SrPdZnSn2, (100) film, around 9 Å in thickness, indices relative to the ordered structure's axes; GGA-PBEsol; lattice constant a 4.528 Å; b-axis length 11.27 Å; avg. NN distance r_NN 2.800 Å; separation of the outermost nuclei along the surface normal 7.185 Å
Pt2Pd4GeSi2 in P1, neutral Pd-on-Pt antisite (3-fold site), 27-atom cell, from the pure elements; DFT-LDA (remark: doubtful: it includes the strain energy of another functional's geometry); energy of formation -0.19 eV
Ni3Si4 in P-1, v_{Si}[0] center (6-fold site), 35-atom host supercell, Ni-rich regime; HSE (remark: doubtful: it includes the strain energy of another functional's geometry); energy of formation 1.75 eV
Ba3Zn4Ge2(0 1 0) surface in C2/m, slab thickness = 6.6 Å; PET-OMAD-S (machine-learned potential); surface formation energy 0.69 J/m2
Zr5Ga3, (101) film, approximately 7 Å thick, with Si on the outermost Ga sites; GGA-PBEsol; WF 3.66 eV
La5IrGa2 in Pbam; r²SCAN; cell volume per atom 29.8 Å³ per atom
Fe4NiGa2 in R-3m, neutral C interstitial, 28-atom cell; r²SCAN; largest host-atom relaxation distance 0.377 Å
Ga2SnTe(1 1 0) surface in I-42d, slab thickness = 13.1 Å; HISS+SOC; calculated E_gap 0.97 eV
YTi2Al4 in I4/mmm, v_{Ti}[0] center, 28-atom supercell; MGGAC; density of electronic states g(E) within roughly 0.4 eV on either side of the Fermi level 0.764 states/eV per atom
HfTi4C2N3 in C2/m, v_{N}[0] center (next to 2 Hf and 4 Ti), 30-atom supercell, referenced to the pure elements; r²SCAN (remark: doubtful); energy of formation 3.16 eV
tetragonal FeSi2, Al_{Si} center, 1 out of 36; r²SCAN; lattice constant a 2.682 Å; cell parameter along the c axis 5.124 Å; mean distance between the dopant and its 5 nearest neighbours 2.419 Å; relative change in mean atomic volume 0.454 %
La2Ir3Ga in R-3m, v_{Ga}[0] center, 24-atom supercell; rev-vdW-DF2; density of electronic states g(E) within roughly 0.4 eV on either side of the Fermi level 0.572 states/eV per atom
Na2TiO3 in C2/c, (001) surface, 7.5 Å film; HSE; surface formation energy 0.93 J/m2
HfZrMoN3 in P-6m2, Ta_{Zr} center (site 1 of 2), 1 out of 8; GGA-PBEsol; substitutional energy 0.98 eV
KCu3Se2 in C2/m, v_{Se}[0] center (4-fold site), 36-atom supercell, referenced to the pure elements; DFT-LDA (remark: doubtful: it includes the strain energy of another functional's geometry); energy of formation 2.15 eV
Pd3AuSn2Sb6(0001) surface in R-3, slab thickness = 7.5 Å; r²SCAN; surface formation energy 0.90 J/m2
LiO in P42/mnm, Mg_{Li} center, 1 out of 16; PBEsol+SOC; total magnetic moment per cell 1 Bohr magnetons; largest single-site spin moment (m_max) 0.396 Bohr magnetons; largest orbital moment magnitude on any atom 0.001 Bohr magnetons
ordered In0.2Ga0.8Sb in Imm2; GGA-PBEsol; ΔE_f -0.12 eV per atom
SrAuAg in Pnma, Ca_{Sr} center, 1 out of 8; HSE; density of electronic states g(E) within roughly 0.4 eV on either side of the Fermi level 0.298 states/eV per atom
In6N3PAs2 in P31m, (10-10) surface, 5.8 Å film; HSE; E_vac − E_CBM 4.43 eV
rock-salt CdSe, Ta_{Cd} center, 1 out of 27; GGA-PBEsol; substitutional energy 0.08 eV
NbO in Pm-3m, Co_{Nb} center, 1 out of 12; HSE; density of electronic states g(E) within roughly 0.4 eV on either side of the Fermi level 0.257 states/eV per atom; degree of spin polarisation around E_F 8.81 %; total magnetic moment per cell 2.579 Bohr magnetons; largest single-site spin moment (m_max) 2.148 Bohr magnetons
ScCuZnAl in F-43m, Ti substituting for Sc, 1 in 8; SOGGA; density of electronic states g(E) within roughly 0.4 eV on either side of the Fermi level 0.323 states/eV per atom
Ga8TaTe7 in Pm, middle pair; PET-OMAD-S (machine-learned potential) (remark: doubtful: it includes the strain energy of another functional's geometry); E_int of the pair (< 0 for attraction) -1.375 eV